revTPSS predicts that rutile vanadium dioxide has a density of states within about 0.2 eV of the Fermi level of 0.479 states/eV per atom, a spin polarisation near the Fermi level of 99.82 % and a largest spin moment on one atom of 1.068 μB.

r2SCAN+D3(BJ)-ATM gives Ti3IrSi4 (Pm) (-0.75% uniaxial strain along [100]) a density of states within about 0.2 eV of the Fermi level of 0.505 states/eV per atom, an energy relative to the unstrained cell of 0.637 meV/atom and a uniaxial stress, positive in tension of -1.803 GPa.

LDA predicts that Au (gold) (Fm-3m) has a density of states within about 0.2 eV of the Fermi level of 0.284 states/eV per atom and a mean Fermi velocity of 13.35 10⁵ m/s.

PBEsol gives Cd3SnSe2Te2 (C2/m) (cell parameters taken from SnGe3Se2Te2) a density of states within about 0.2 eV of the Fermi level of 0.140 states/eV per atom.

PBE predicts that YSb (Fm-3m) (on the lattice of YAs) has a density of states within about 0.2 eV of the Fermi level of 0.155 states/eV per atom and a mean Fermi velocity of 8.349 10⁵ m/s.

PBE gives Sn2Ge3Si3 (R3m) (remark: doubtful) a density of states within about 0.2 eV of the Fermi level of 0.041 states/eV per atom.

r2SCAN+rVV10 gives CuGe2TiO5 (P3m1) (cell parameters taken from CuGe2SnO5) a density of states within about 0.2 eV of the Fermi level of 0.335 states/eV per atom.

PBE gives Cu3AuMg2 (R-3m) (biaxially strained by +0.75% in the (0001) plane) a density of states within about 0.2 eV of the Fermi level of 0.427 states/eV per atom, an energy relative to the unstrained cell of 0.852 meV/atom and a mean in-plane stress, positive in tension of 1.224 GPa.